DFT results

Compound & System & Functional & Remark & Core-level P 2p binding-energy shift (relative to the perfect crystal) [eV] & Initial-state part of the P 2p shift (relative to the perfect crystal) [eV] & Final-state (screening) part of the P 2p shift (relative to the perfect crystal) [eV] \\
\hline
zinc-blende InP & missing P atom, charge +3, atom: P with 4 In at 2.49 to 2.61 Å, 4.2 Å from the defect & r2SCAN ΔSCF & such values missed their lab check, which had only other elements; one k-point can split like atoms by about 0.3 eV & 0.81 & 0.83 & -0.02 \\